{"compound": "Ga₅AlP₄Sb₂", "space_group": "Cm", "method": "r²SCAN+D4", "remark": "doubtful: it includes the strain energy of another functional's geometry", "ΔEf [eV/atom]": -0.34}
{"compound": "MnSnSb₂O₈", "space_group": "Cmmm", "system": "(010) facet, 3.4 Å film", "method": "PBEsol", "remark": "not the ground state", "DOS near EF (about ±0.2 eV) [states/eV per atom]": 0.111, "DOS spin polarization near EF [%]": -8.67, "maximum local spin moment [μB]": 3.026}
{"compound": "CaSc2MoO6", "space_group": "R3", "system": "H substituting for O (4-fold site), 1 in 24", "method": "r²SCAN+rVV10", "remark": "doubtful: it includes the strain energy of another functional's geometry", "ΔE_sub [eV]": 3.83}
{"compound": "orthorhombic bismuth manganite", "system": "(001) facet, 10.8 Å film", "method": "HSE06", "conduction band minimum below the vacuum level [eV]": 4.05}
{"compound": "Ir₂Ni₁₂CuAg", "space_group": "Cmmm", "method": "MACE-MPA-0 (machine-learned potential)", "bulk modulus K [GPa]": 206}
{"compound": "MgRh6SiAs3", "space_group": "P-6m2", "method": "r2SCAN", "unit-cell edge length a [angstrom]": 7.218, "cell length c [angstrom]": 3.615}
{"compound": "anti-ReO3 copper(I) nitride", "system": "Mn_Cu center, 1 in 24", "method": "LDA", "remark": "doubtful: the moment doesn't fit the electron count, so bands are partly filled on this k-mesh", "net spin magnetic moment per cell [μB]": 4.444, "maximum local spin moment [μB]": 3.378}
{"compound": "CdSe", "space_group": "P42/mnm", "system": "(110) surface, 7.9 Å film", "method": "PBEsol", "ionisation energy [eV]": 5.95, "expt.": "CdSe (wurtzite, P63mc): ionisation energy 6.62 eV ((110) face, photothreshold)"}
{"compound": "La6RhCo", "space_group": "R-3", "method": "SevenNet-0 (machine-learned potential)", "remark": "without LO-TO splitting", "highest-frequency Γ mode without LO–TO splitting [cm^-1]": 119}
{"compound": "Ni₆Zn₈Ga", "space_group": "R3̄", "system": "(0001) facet, 9.7 Å film", "method": "HSE06", "DOS near EF (about ±0.2 eV) [states/eV per atom]": 0.412}
{"compound": "Sc4Au2CuGa", "space_group": "R-3m", "system": "(11-20) surface, 9.4 Å film", "method": "r2SCAN", "DOS near EF (about ±0.2 eV) [states/eV per atom]": 0.592}
{"compound": "Mo₂Al", "space_group": "P3̄m1", "method": "r2SCAN", "DOS near EF (about ±0.2 eV) [states/eV per atom]": 0.469, "Fermi velocity averaged over the Fermi surface [10⁵ m/s]": 6.301}
{"compound": "Cd₃ZnSe₂Te₂", "space_group": "Pm", "system": "V_Te⁰ center (next to 2 Cd and 2 Zn), 32-atom cell", "method": "GW (G0W0 from HSE06)", "computed largest Eg near the Fermi energy [eV]": 2.203, "computed HOMO-LUMO energy gap ΔEHL [eV]": 2.203}
{"compound": "TiTe₂ (titanium ditelluride)", "space_group": "P6₃mc", "method": "vdW-DF-cx", "remark": "doubtful: it includes the strain energy of another functional's geometry", "ΔEf [eV/atom]": -0.70, "expt.": "TiTe2 (P-3m1): formation enthalpy -50.9 kcal/mol"}
{"compound": "Zr5TaZn4", "space_group": "P4/mmm", "system": "neutral Ta-on-Zn antisite (next to 6 Zn and 8 Zr), 40-atom cell", "method": "r2SCAN", "DOS near EF (about ±0.4 eV) [states/eV per atom]": 0.806}
{"compound": "Al2S2Se", "space_group": "I41md", "system": "neutral S-on-Se antisite, 40-atom cell", "method": "HSE12", "computed largest Eg near the Fermi energy [eV]": 4.216, "computed HOMO-LUMO energy gap ΔEHL [eV]": 4.216}
{"compound": "Zr2Ag3", "space_group": "I4/mmm", "method": "HSE03", "computed band gap [eV]": 0.00}
{"compound": "HfPtNiZn", "space_group": "I4̄m2", "system": "(100) facet, 5.9 Å film", "method": "PBEsol", "surface formation energy [J/m²]": 2.02}
{"compound": "Ti₂VO₄", "space_group": "Fdd2", "method": "r2SCAN", "remark": "doubtful", "DOS near EF (about ±0.4 eV) [states/eV per atom]": 0.382, "DOS spin polarization near EF [%]": -71.84, "polycrystalline shear modulus in the Voigt-Reuss-Hill approximation [GPa]": 78.08, "modulus of elasticity (Hill average) [GPa]": 207.5, "maximum local spin moment [μB]": 1.857, "Poisson's ratio (Voigt–Reuss–Hill average)": 0.329}
{"compound": "MnIr2Ni6", "space_group": "P-1", "system": "(001) surface, 21.6 Å film", "method": "vdW-DF-C09", "remark": "not the ground state", "computed band gap [eV]": 0.00}
{"compound": "Pb₂CdSeTe₂", "space_group": "C2/m", "system": "(110) facet, 8.3 Å film", "method": "TM", "ionisation energy [eV]": 4.79}
{"compound": "In₄Al₃Sb₇", "space_group": "Cm", "system": "V_In⁰ center (site 1 of 4), 42-atom cell", "method": "HSE06", "computed HOMO-LUMO energy gap ΔEHL [eV]": 0.000, "maximum local spin moment [μB]": 0.089}
{"compound": "Ir2Rh", "space_group": "Immm", "method": "HISS", "DOS near EF (about ±0.2 eV) [states/eV per atom]": 0.638, "Fermi velocity averaged over the Fermi surface [10⁵ m/s]": 7.170}
{"compound": "Co₅Ni₂Al₇", "space_group": "P1̄", "system": "Al_Co⁰ center (site 1 of 3), 28-atom cell", "method": "r2SCAN", "DOS near EF (about ±0.4 eV) [states/eV per atom]": 0.310, "DOS spin polarization near EF [%]": 18.70, "net spin magnetic moment per cell [μB]": 6.318, "maximum local spin moment [μB]": 0.889}